Simulation summary

HSE06 run on At1 Ba2 N2 (C2/c) finished: calculated band gap = 0.48 eV
r²SCAN run on intermetallic Ac2Pd2Au (Cmmm) finished: mean Bader basin volume (Ac) = 25.6 Å³, mean Bader basin volume (Pd) = 23.5 Å³, mean Bader basin volume (Au) = 32.0 Å³
r²SCAN run on Rb2NaAuF6 (rubidium sodium gold fluoride) (I4/m) finished: distance to the next valence band = 0.38 eV
r²SCAN+U run on Rb2CuPdF6 (rubidium copper palladium fluoride) (I4/mmm) finished: mean Bader charge (Rb) = 0.91 e, mean Bader charge (Cu) = 1.41 e, mean Bader charge (Pd) = 1.30 e, mean Bader charge (F) = -0.76 e
r²SCAN run on Ag2 S2 Se2 Si1 Sr1 (C2) finished: energy above hull = 22 meV/atom, cohesive energy = 3.84 eV/atom, density = 4.87 g/cm³
r²SCAN run on intermetallic SrYIr4 (F-43m) finished: interband ε2 (3 eV) = 10, interband ε2 (5 eV) = 5.9
r²SCAN+U run on BaTm2NiO5 (barium thulium nickel oxide) (Pnma) finished: electron density of states mass = 2.9 m_e, effective density of conduction states at 300 K = 1.2e+20 per cm³, distance to the next conduction band of its spin = 0.28 eV, hole mass = 2.7 m_e, hole density of states mass = 6.3 m_e, effective density of valence states at 300 K = 3.9e+20 per cm³
r²SCAN run on intermetallic Pd3CuZn2 (Cmmm) finished: mean interband ε2 from 800 to 2500 nm = 27
r²SCAN run on Sc5Mo2C7 (scandium molybdenum carbide) (Cmmm) finished: mean Bader charge (Sc) = 1.67 e, mean Bader charge (Mo) = 0.85 e, mean Bader charge (C) = -1.44 e
r²SCAN+rVV10 run on TlCuThSe3 (thallium copper thorium selenide) (Cmcm) finished: bulk over shear modulus = 2.37, longitudinal sound speed = 2.81 km/s, transverse sound speed = 1.46 km/s, mean sound speed = 1.64 km/s, Debye temperature = 162 K, minimum lattice thermal conductivity = 0.36 W/(m K)
r²SCAN+rVV10 run on Na1 P2 Se6 Y1 (P-1) finished: volume = 25.0 Å³ per atom
r²SCAN run on Lu2Ru3Si5 (lutetium ruthenium silicide) (P4/mnc) finished: formation energy = -0.86 eV per atom
r²SCAN+U run on FeP3O9 (Cc) finished: largest spin moment within a sphere = 4.11 μB, mean spin splitting in the top 1 eV of filled states = 0.007 eV, mean spin splitting in the bottom 1 eV of empty states = 0.001 eV, best other order less best altermagnet = 0.6 meV per magnetic atom
r²SCAN run on K2 O12 P4 Zn1 (Cc) finished: volume = 13.7 Å³ per atom
r²SCAN run on intermetallic Rh6Ir2Cu (C2/m) finished: width of hyperbolic range = 0.00 eV, mean interband ε2 from 800 to 2500 nm = 132
r²SCAN+rVV10 run on K2PaNp2Se6 (potassium protactinium neptunium selenide) (C2/m) finished: largest spin moment within a sphere = 3.70 μB
r²SCAN run on intermetallic SrNi2 (C2/m) finished: electrons per atom (filled shells, Ni 3d) = 9.0, band centre from the Fermi level (filled shells, Ni 3d) = -1.44 eV
r²SCAN run on intermetallic PdAg5Au2 (Cm) finished: mean Bader charge (Pd) = -0.15 e, mean Bader charge (Ag) = 0.14 e, mean Bader charge (Au) = -0.29 e
r²SCAN run on intermetallic Sr2CuAu6Al (C2/m) finished: nearest neighbours (Au–Al) = 2.55 Å, nearest neighbours (Cu–Au) = 2.57 Å, nearest neighbours (Sr–Au) = 3.19 Å
r²SCAN shifted to the HSE06 gap run on Ag2BAsS4 (Pmn21) finished: calculated onset above band gap = 0.10 eV, onset of direct absorption at 10 per μm = 2.44 eV, direct absorption at 589 nm = 2.5 per μm, efficiency of an ideal solar cell 0.5 μm thick by direct absorption = 19.9 %
r²SCAN+rVV10 run on C22H22N6O4 (P-1) finished: energy above hull = 195 meV/atom, cohesive energy = 5.02 eV/atom, density = 1.51 g/cm³
r²SCAN run on B6 Ho1 O18 Sc1 Sr6 (R-3) finished: hydrostatic bulk modulus = 79.0 GPa
r²SCAN+rVV10 run on C14H21N3OS (P-1) finished: field gradient Vzz (O) = -15.0 ×10²¹ V/m², field gradient's asymmetry (O) = 0.21, quadrupole coupling size (O) = 9.29 MHz, highest NQR line (O) = 2.76 MHz, field gradient Vzz (S) = 21.8 ×10²¹ V/m², field gradient's asymmetry (S) = 0.44
r²SCAN run on ZnMoN2 (P63/mmc) finished: quadrupole coupling size (Mo) = 1.74 MHz, highest NQR line (Mo) = 0.522 MHz, field gradient Vzz (N) = -1.18 ×10²¹ V/m², field gradient's asymmetry (N) = 0.00, quadrupole coupling size (N) = 0.581 MHz, highest NQR line (N) = 0.436 MHz